CsCoO₂ (space group No. 19) / HSE06 / net magnetic moment μ 0.0 Bohr magnetons per atom